Computed values

compound & symmetry & case & observed & functional & remark & result \\
\hline
FeTe & #63 & - & FeTe (P4/nmm): ordered moment 2.3 μB (for Fe, approximate) & WC & not the ground state & DOS within ~0.4 eV of E$_{F}$ 1.314 states/eV per atom; maximum atom-resolved spin moment 1.583 μ_B \\
MgMnSSe & #25 & - & - & DFT-PBE & not the ground state & formation energy -0.9 eV per atom \\
Al$_{2}$Co$_{3}$Ni$_{3}$ & #187 & at the lattice parameters of Ir$_{3}$Co$_{3}$Al$_{2}$ & - & DFT-PBEsol & - & net magnetization 0.6 Bohr magnetons per atom \\
CoMo$_{2}$ & #140 & - & - & EAM (force field) & - & bulk modulus B$_{0}$ 252 GPa \\
AlIn$_{3}$N$_{4}$ & #8 & (010) in-plane biaxial strain of -1.5% & - & DFT-PBEsol & - & calculated min. direct gap 0.541 eV \\
C$_{5}$NNb$_{8}$ & #65 & under biaxial strain of -1.5% in the (010) plane, other dimensions fixed & - & DFT (LDA) & - & mean distance to the closest neighbouring atom 2.124 Å; distance from nitrogen to the closest atom in its first coordination shell 2.093 Å; longest N–neighbour distance in the first coordination sphere 2.149 Å \\
AlSe & - & 2D sheet, +1.5% uniaxial strain along the shortest lattice vector & - & DFT (LDA) & - & calculated min. direct gap 2.602 eV \\
GaN$_{4}$Sc$_{3}$ & #6 & - & - & DFT-HSE06 & - & calculated bandgap energy 2.3 eV \\
SbGa2P2As & Imm2 & - & - & DFT-PBE & - & formation energy 0.0 eV per atom \\
InAlAsSb & Pm & - & - & PET-MAD-S 1.6 (machine-learned potential) & - & average volume per atom 29 Å3/atom \\
HfV3C4 & C2/m & on the lattice of HfTi3C4 & - & DFT-PBE & - & DOS within ~0.2 eV of E$_{F}$ 0.577 states/eV per atom \\
GeSn$_{3}$ & #115 & (001) in-plane biaxial strain of -2.4% & - & GFN1-xTB (tight binding) & - & minimum optical phonon frequency ω$_{min}$ at the Γ point (imaginary modes negative) 12.45 cm^-1 \\
HfO$_{7}$SiY$_{2}$ & #8 & - & - & HSEsol & - & calculated bandgap energy 6.2 eV \\
AsGa$_{2}$P & #46 & - & - & DFT-r2SCAN & doubtful: it includes the strain energy of another functional's geometry & configurational energy (P$\bar{4}$m2 ordering taken as zero) 0.687 meV per atom \\
MoN$_{2}$W & #164 & under biaxial strain of +2% in the (0001) plane, other dimensions fixed & - & DFT-PBE & - & mean distance to the closest neighbouring atom 2.209 Å; distance from molybdenum to the closest atom in its first coordination shell 2.223 Å; longest Mo–neighbour distance in the first coordination sphere 2.223 Å \\
Sr2PtPd3As4 & Cm & -1.2% biaxial strain in the (001) plane & - & DFT-PBE & - & DOS within ~0.2 eV of E$_{F}$ 0.440 states/eV per atom; strain energy 2.832 meV per atom; ⟨σ$_{∥}$⟩ (tension positive) -1.844 GPa \\